First-principles data

According to DFT-PBEsol, Sc_Nd in CaCu5-type NdPt₅ (substituted fraction x = 1/6) has an average DOS within approximately ±0.4 eV of the Fermi level of 1.463 states/eV per atom, a degree of spin polarisation around EF of 56.12 %, a total spin moment per cell of 15.71 μ_B and a largest local spin magnetic moment μ_spin of 3.186 μ_B. At the DFT-HSE06 level, Au_Pd (12-fold site) in SrPd₃P (C2/m) (substituted fraction x = 1/18) (remark: doubtful: it relaxed to a cell whose proportions differ from the given one's by over 8%) shows an average DOS within approximately ±0.4 eV of the Fermi level of 0.293 states/eV per atom. According to HISS, B_C in MgHf₂C (R3m) (substituted fraction x = 1/7) has an average DOS within approximately ±0.4 eV of the Fermi level of 0.467 states/eV per atom. According to DFT-r2SCAN, Cu substituting for Co (16-fold site) in ZrCo5 (F-43m) (1 in 20) has an average DOS within approximately ±0.4 eV of the Fermi level of 0.994 states/eV per atom, a degree of spin polarisation around EF of -61.15 %, a total spin moment per cell of 28.04 μ_B and a largest local spin magnetic moment μ_spin of 1.893 μ_B. According to DFT (LDA), Si_Al in ZrNbAlC (P3̄m1) (substituted fraction x = 1/8) has an average DOS within approximately ±0.4 eV of the Fermi level of 0.386 states/eV per atom. According to DFT-r2SCAN, Ta₂CN (P6̄m2) has an average DOS within approximately ±0.4 eV of the Fermi level of 0.492 states/eV per atom. According to MGGAC, Bi₃AsSe₂ (C2/c) has an average DOS within approximately ±0.4 eV of the Fermi level of 0.541 states/eV per atom. According to SOGGA11, F_O (site 3 of 3) in Ca₃Cu₂O₅ (Immm) (doped with 10% fluorine) (remark: doubtful: the average over energy may be far from the value at the Fermi level itself, and can even change the other way) has an average DOS within approximately ±0.4 eV of the Fermi level of 0.187 states/eV per atom. According to DFT-PBEsol, Ca substituting for Sr (8-fold site) in Sr3PdP4 (Immm) (1 in 12) has an average DOS within approximately ±0.4 eV of the Fermi level of 0.300 states/eV per atom. At the r²SCAN+D3(BJ) level, Sr₅InAl₈ (R3̄m) shows an average DOS within approximately ±0.4 eV of the Fermi level of 0.420 states/eV per atom. At the DFT (LDA) level, B_C in Si₄CGe₃ (P3m1) (substituted fraction x = 1/4) shows an average DOS within approximately ±0.4 eV of the Fermi level of 0.106 states/eV per atom. According to DFT-HSE06, Cd substituting for Al (12-fold site) in CaRhAl5 (P4/mmm) (1 in 20) has an average DOS within approximately ±0.4 eV of the Fermi level of 0.313 states/eV per atom. At the HISS level, MoRu₄Ni₃ (Pmm2) shows an average DOS within approximately ±0.4 eV of the Fermi level of 0.669 states/eV per atom. According to DFT (LDA), V₂W (Fd3̄m) has an average DOS within approximately ±0.4 eV of the Fermi level of 0.705 states/eV per atom. At the DFT-PBEsol level, Ru substituting for Ir in CaZrIr4Si4 (P4/mmm) (1 in 12) shows an average DOS within approximately ±0.4 eV of the Fermi level of 0.328 states/eV per atom. At the DFT-PBEsol level, Zr₃ScIr₆In₄ (Pm) shows an average DOS within approximately ±0.4 eV of the Fermi level of 0.567 states/eV per atom and an energy of mixing ΔE_mix (reference states: Sc₂Ir₃In₂ and Zr₂Ir₃In₂, both in space group R3m) of 3.087 meV per atom.